Computed values

the gas-phase reaction [ZnHI]2 → 2 ZnHI was studied in a collision-limit estimate on r2SCAN-D4//PBE0-D3(BJ) (remark: not checked against measurements), where its log10 of an upper bound on the high-pressure rate constant in s⁻¹ (200 °C) equals 9.2, its log10 of an upper bound on the high-pressure rate constant in s⁻¹ (300 °C) equals 10.5 and its log10 of an upper bound on the high-pressure rate constant in s⁻¹ (400 °C) equals 11.4.